Computed values

(0001) face of wurtzite-structure ZnO after hydroxylation, carrying 5.6 OH bridges per nm², surface Zn atom (bonded to 4 O; 1.3 Å below the adsorbate-free surface's top heavy atom; one of 2 alike) beside the adsorbed product of the step OH* + H2S → SH* + H2O, adsorption density 0.92 nm⁻²
functional: PBEsol ΔSCF on r2SCAN+rVV10 geometries
remark: its lab check passed, but had no case like this; the slab has an unscreened polarization field; the slab's own field lowers the top's lines by roughly 0.2 eV against the substrate's; the product may have lower forms
core-level Zn 2p3/2 binding-energy shift (relative to the substrate's own line): 0.54 eV